{"compound": "Si-terminated RuSi(111)–Cr(110) interface", "method": "r²SCAN+rVV10", "W_sep [J m-2]": 3.74, "work of adhesion W_ad (at most 2γ_metal) [J m-2]": 3.74, "contact angle [degrees]": 79, "film–substrate separation [Å]": 1.83}
{"compound": "cubic TiPtGe(100) on an orthorhombic RuAs₂(101) substrate", "method": "r²SCAN+rVV10", "W_sep [J m-2]": 2.72, "smallest cross-interface atomic separation [Å]": 2.51, "interfacial dipole energy [eV]": -0.35}
{"compound": "ZrPd₃/Ge(110)", "method": "r²SCAN with HSE06 band edges", "remark": "this method failed its lab check", "n-type Schottky barrier [eV]": 0.52, "p-type Schottky barrier [eV]": 0.13}
{"compound": "Au/InAlP₂(001)", "method": "r²SCAN with HSE06 band edges", "remark": "this method failed a lab check: a barrier's change between two contacts on one III–V crystal; this method failed a lab check: a barrier's change between two nitrides or other such compounds on Si or Ge", "n-type Schottky barrier [eV]": 1.25, "p-type Schottky barrier [eV]": 0.98}